Calculated properties

At the DFT (PBEsol) level, a Ge2MoSi4Ti2(0 0 1) slab (space group C222) (19.6 Å thin film) shows a mean density of states in a window of roughly ±0.2 eV centred on E_F of 0.547 states/eV per atom.